Simulation summary

Rb2RuI6 (Fm-3m) was studied in DFT-PBEsol, where its volume equals 37 Å³/atom.